First-principles data

Crystal & System & Method & Remark & log10 of the uptake selectivity for W(110) over Si$_3$N$_4$ (ratio of rates) at 150 °C & log10 of the uptake selectivity for W(110) over Si$_3$N$_4$ (ratio of rates) at 250 °C & log10 of the uptake selectivity for W(110) over Si$_3$N$_4$ (ratio of rates) at 350 °C \\
\hline
bare W(110) versus amorphous Si3N4 with 4.3 NH2 and 4.3 NH per nm² & initial uptake of bis(ethylbenzene)molybdenum after the inhibitor acetylacetone (enol) (100 Pa; a layer with a one-molecule gap in each cell wherever it stays), precursor at 10 Pa & transition-state theory on optB88-vdW//r²SCAN+rVV10 (no better than guessing on published processes) & r2SCAN+rVV10 missed its lab check on sticking probabilities; first steps on ideal surfaces, not a film's selectivity; one patch of a glass that a learned potential made; the slab has a lower form; this approach missed its lab check on selectivity; uptake on Si3N4 is rough & 9.3 & 8.9 & 8.5 \\